Computed values

We ran r²SCAN + Landauer transport on C at the [1-10]-tilt Σ3 (112) coherent twin boundary in body-centered cubic Mo (interstitial impurity, 8.22 impurity atoms per nm²) (remark: this method missed its lab check on pure metals' clean boundaries; may not be converged) and found that its change in specific resistance relative to the clean grain boundary is 0.437 fΩ m², its RA product is 1.09 fΩ m², its average probability of electron reflection is 56.6 % and its ballistic Landauer conductance per unit area is 0.5195 ×10¹⁵ S/m².

When Sc at the Σ11 [1-10] symmetric tilt grain boundary with (113) boundary plane in fcc Cu (taking the place of copper atoms, 1.18 solute atoms per square nanometre) is calculated with r²SCAN + Landauer transport (remark: this method missed its lab check on pure metals' clean boundaries; may not be converged), the change in specific resistance relative to the clean grain boundary is 0.0966 fΩ m², the RA product is 0.162 fΩ m², the average probability of electron reflection is 15.5 % and the ballistic Landauer conductance per unit area is 0.9585 ×10¹⁵ S/m².

When interstitial H at the asymmetric 70° grain boundary (10 -6 -4 1)/(8 -6 -2 -9) in hcp Ru (site ranked 58 of 112 from the most stable by a learned potential, 0.99 solute atoms per nm²) is calculated with LAK + Landauer transport (remark: the same calculation in r2SCAN missed its lab check on pure metals' clean boundaries; it moved off that site as it relaxed), the change in specific resistance relative to the clean grain boundary is 0.008 fΩ m², the RA product is 0.773 fΩ m², the mean reflection coefficient for electrons arriving from the (10 -6 -4 1) grain is 52.1 %, the mean reflection coefficient for electrons arriving from the (8 -6 -2 -9) grain is 57.9 % and the ballistic Landauer conductance per unit area is 0.7111 ×10¹⁵ S/m².